| Formula | Case | Method | Remark | Harmonic wavenumber (intensity-weighted mean) [cm-1] | Harmonic wavenumber with D in place of H [cm-1] |
|---|---|---|---|---|---|
| α-cristobalite SiO2(101) with 4.9 single silanols per nm² | band of the Si-O stretch of OH bonded to Si (mixed with the bend of OH bonded to Si; motion of the slab's own bonds; 8 modes per cell) at the reacting site before the step O-H* + HfBr4 → O-HfBr3* + HBr, 1.6 nm² cell | r2SCAN+rVV10 | such values missed their lab check in r2SCAN+rVV10 | 919 | 872 |